DFT results

Task: estimate the PBEsol result for MgZnO2 (No. 59).
Answer: formation energy -2.11 eV/atom

Q: What does LDA give for LaAgPb (No. 186) (remark: doubtful: it includes the strain energy of another functional's geometry)?
A: The formation energy is -0.53 eV/atom.

Task: estimate the r2SCAN+D3(BJ) result for SnTeS4 (P2/m).
Answer: formation energy -0.26 eV/atom

Q: What does HSE06 give for Hf3Fe4In (No. 166)?
A: The formation energy is 0.26 eV/atom.